DFT results

formula  space group  system  method  average outward displacement of the defect's nearest neighbors [Å]  largest atomic shift in the host crystal [Å]
Al3 In1 N3 P1  Cm  neutral In antisite on the Al site (site 1 of 3), 24-atom host supercell  DFT (PBEsol)  0.120  0.260
Ge2 N4 Si1  Cc  neutral Si antisite on the Ge site (site 2 of 2), 28-atom host supercell  DFT (PBEsol)  -0.094  0.102
Hf3Zr3Al2N2  Amm2  neutral Hf-on-Zr antisite (14-fold site), 30-atom cell  DFT (PBEsol)  -0.021  0.022
C2 Si1 Ta1  P3m1  neutral C vacancy (site 6 of 6), 36-atom host supercell  DFT (PBE)  0.022  0.586
B1 N1  P-6m2  neutral N vacancy (site 2 of 2), 48-atom host supercell  rev-vdW-DF2  -0.106  0.106
Mn1 Se1  C2/m  neutral Se antisite on the Mn site, biaxially strained by +2% in the (11-20) plane, cell of 36 atoms  DFT (PBEsol)  0.165  0.215
chalcopyrite CdSnAs2  I-42d  neutral Cd vacancy, 32-atom host supercell  DFT (PBEsol)  -0.366  0.387
ordered Al0.5Ga0.5F3  P4/mmm  neutral Al antisite on the Ga site, 32-atom host supercell  DFT (PBEsol)  -0.060  0.063
Ge2 Sn1 Te3  Cm  neutral Te vacancy (site 3 of 3), 24-atom host supercell  DFT (PBE)  -0.147  0.493
La1 Nb2 O8 Y1  C2  neutral Nb vacancy (site 1 of 2), 24-atom host supercell  DFT (PBE)  0.382  0.596
ordered Ta0.5Nb0.5MoAl6  Pmmm  neutral Al antisite on the Mo site, 32-atom host supercell  DFT (r2SCAN)  0.005  0.093
Al2 Ga1 Sb3  P3m1  neutral Ga vacancy (site 2 of 2), 36-atom host supercell  DFT (r2SCAN)  -0.264  0.269
Pb5SeTe4  I4/mmm  neutral Pb-on-Te antisite (site 2 of 2), 30-atom cell  DFT (PBEsol)  -0.005  0.206
Ag1 S3 Ta1  Cmcm  neutral S vacancy (10-fold site), 30-atom host supercell  DFT (PBE)  -0.189  1.372
C1 N1 Nb1 Ta1  Pmm2  neutral C vacancy (next to 2 Nb and 4 Ta), 32-atom host supercell  DFT (r2SCAN)  0.045  0.051
Al1 Ga1 In1 P1 Sb2  P21  neutral Ga vacancy, 24-atom host supercell  DFT (r2SCAN)  -0.306  0.336
C15 MgZn2  Fd-3m  neutral Zn vacancy, 24-atom cell  DFT (PBE)  -0.096  0.100
Cd1 Mg1 O6 Zn4  P3m1  neutral Zn vacancy (site 1 of 4), 36-atom host supercell  DFT (PBEsol)  0.372  0.415
C1 N1 Ti2  P-1  neutral Ti vacancy (next to 3 C and 3 N), 32-atom host supercell  DFT (PBEsol)  0.070  0.103
Ba3TiO5  I4/mcm  neutral Ba vacancy (10-fold site), 36-atom cell  DFT-LDA  0.213  0.296
coesite (SiO2)  C2/c  neutral O vacancy (site 3 of 5), 24-atom host supercell  DFT (PBE)  -0.186  0.190
Cd1 Mg1 Te3 Zn1  P3m1  neutral Zn antisite on the Cd site, 24-atom host supercell  DFT (r2SCAN)  -0.139  0.151
Au1 Co1 Si4  C2/m  neutral Au vacancy, biaxial ε_∥ = -0.8%, (10-10) plane in the ordered lattice's basis, cell size 24 atoms  DFT (PBE)  -0.191  1.344
Ag6 In1 Sn1  Pmm2  neutral Ag vacancy (site 4 of 4), 32-atom host supercell  DFT (PBE)  -0.026  0.122
TiCo2NiSi5  Imm2  neutral Ti vacancy, 36-atom cell  DFT (PBEsol)  -0.040  0.168
LiAl  R-3m  neutral Li vacancy, under +2% of biaxial strain in the (111) plane, 32-atom cell  DFT (PBEsol)  -0.127  0.231
ordered Cd0.5Mg0.5S  P3m1  neutral Mg vacancy, 36-atom host supercell  DFT (PBE)  0.085  0.149
Ni1 Ru3 Y2  R-3m  neutral Ni vacancy, 24-atom host supercell  DFT (PBEsol)  0.029  0.054
C1 W1 Zr1  P3m1  neutral W vacancy, 27-atom host supercell  DFT (PBEsol)  0.063  0.084
ordered Sn0.125Si0.375Ge0.5  P-4m2  neutral Si vacancy (site 2 of 2), 32-atom host supercell  DFT (PBE)  -0.239  0.266
N1 Ta1  P63/mmc  neutral Ta vacancy, 36-atom host supercell  DFT (r2SCAN)  0.091  0.111
As1 Ga2 N1  P3m1  neutral Ga vacancy (3-fold site), 36-atom host supercell  DFT (r2SCAN)  0.494  0.497